Compound  Space group  Functional  Formation energy [eV/atom]
rhombohedral Gd1 Na1 S1 Te1  R3m  r²SCAN+rVV10  -1.79